Calculated properties

## (Bi0.639In0.361)2Se3 [R-3m], disordered solid solution
r2SCAN+rVV10 results
formation energy: -0.5 eV per atom

## Sr3(BO3)As [P6_3/mmc], (0001) face, terminated by half a layer of As over Sr
DFT-r2SCAN results
outer atoms move out from slab middle (As): -0.24 Å

## Zn(V0.75Cr0.25)2O4 [I4_1/a], disordered solid solution
r2SCAN+U results
mean nearest neighbour distances (V–O): 2.02 Å
mean nearest neighbour distances (Cr–O): 2.00 Å

## InO [I4/mmm], O vacancy, in the growth that favours it most
r2SCAN with HSE06 band edges results
remark: further charges may be stable
formation energy with Fermi level in mid gap: 0.22 eV

## Mo2IrB2 [Pnnm], (100) face, terminated by Mo over IrB2
DFT-r2SCAN results
tensile surface stress averaged over directions: 3.7 N/m

## Sr(H2PO2)2 [C2/c]
DFT-HSE06 results
calculated layer band gap: 6.42 eV

## SrZn [P6_3/mmc]
r2SCAN+rVV10 results
exfoliation energy: 34.5 meV/Å²
exfoliation energy: 149 meV/atom
layer states at Fermi level: 0.55 per eV per atom
layer work function: 2.68 eV
layer thickness between outermost nuclei: 3.95 Å

## Zn3BeTe4 [P-43m], Te vacancy defect
r2SCAN+rVV10 with HSE06 band edges results
remark: further charges may be stable
zero phonon line (hole capture at charge -2): 1.42 eV
relaxation energy (hole capture at charge -2): 0.45 eV
emission peak if radiative (hole capture at charge -2): 0.97 eV
emission width at 300 K (hole capture at charge -2): 0.37 eV